DFT results

the reaction dmbd* + O* → CH3C(CH)C(CH2)CH3* + OH* on Ru(10-11), dmbd: 2,3-dimethylbutadiene by harmonic transition-state theory on RPBE//rev-vdW-DF2 => log10 of the forward rate constant in s⁻¹ at 200 °C, per site at unit coverages 1.3, log10 of the forward rate constant in s⁻¹ at 300 °C, per site at unit coverages 3.4, log10 of the forward rate constant in s⁻¹ at 400 °C, per site at unit coverages 5.0, log₁₀(k_−1/s⁻¹), reverse step, per site with θ = 1 for each reacting adsorbate, T = 300 °C 5.6